| Compound | Space group | Theory | Result | expt. |
|---|---|---|---|---|
| Tm3O4Br | Cmcm | PBE | density ρ 8.08 g/cm³; energy above the convex hull of competing phases 5 meV per atom | - |
| LiCo2O4 | P2/m | r²SCAN+U | density ρ 4.83 g/cm³; energy above the convex hull of competing phases 49 meV per atom | - |
| LiZnHB2O5 | P1 | r2SCAN | density ρ 2.96 g/cm³; energy above the convex hull of competing phases 24 meV per atom; cohesion energy 5.35 eV atom⁻¹ | - |
| Ag2ZrIn | Fm-3m | r2SCAN | density ρ 9.08 g/cm³; energy above the convex hull of competing phases 60 meV per atom; cohesion energy 3.61 eV atom⁻¹; N(EF) 0.36 per eV per atom | - |
| Pb2(HF2)(PF6)F2 | P-1 | r²SCAN+rVV10 | density ρ 5.91 g/cm³; energy above the convex hull of competing phases -29 meV per atom; cohesion energy 4.13 eV atom⁻¹ | - |
| CaSc2Si2 | I4/mmm | r2SCAN | density ρ 2.73 g/cm³; cohesion energy 4.44 eV atom⁻¹; N(EF) 0.63 per eV per atom | - |
| trisodium phosphate | Pmn21 | r2SCAN | density ρ 2.51 g/cm³; energy above the convex hull of competing phases 13 meV per atom; cohesion energy 4.60 eV atom⁻¹ | Na3PO4 (P-421c): cohesive energy = 3550.7 kJ/mol, or 4.6 eV per atom (enthalpy of atomisation at 298.15 K) |
| Rb4Cu5O10 | Fmmm | r2SCAN | density ρ 4.18 g/cm³; energy above the convex hull of competing phases 46 meV per atom; cohesion energy 3.67 eV atom⁻¹; N(EF) 0.44 per eV per atom | - |